At the HSE06 level, Al_{C}–N_{C} in diamond (carbon) (in its lowest form at each charge) (remark: a charge isn't stable at this strain) shows a change in formation energy at -2% biaxial strain in the (001) plane in the most favourable orientation (charge +1, Fermi level at the valence band top) of 997 meV, a change in formation energy at +2% biaxial strain in the (001) plane in the most favourable orientation (charge +1, Fermi level at the valence band top) of -791 meV and a change in formation energy at +1% strain under uniaxial stress along [110] in the most favourable orientation (charge +1, Fermi level at the valence band top) of -215 meV.